First-principles data

r²SCAN gives Cr₂V₃O₁₂ (Pbcn) a mass density of 3.07 g cm⁻³, a signed distance to the hull of all other phases (positive above) of 99 meV per atom, an E_coh per atom of 5.46 eV per atom and a total density of states (TDOS) at EF of 0.21 per eV per atom.